First-principles data

Q: What does PBEsol give for wurtzite MgO alloyed with Be, 6 Be for Mg in 16 formula units (one quasi-random structure, cell and atomic positions fully optimized) (remark: not checked against measurements; the rock-salt cell is probably only metastable; the rock-salt cell is far from its ideal form; the wurtzite cell's phonons weren't tested)?
A: The relative energy with respect to the NaCl-type structure is -57.2 meV per formula unit.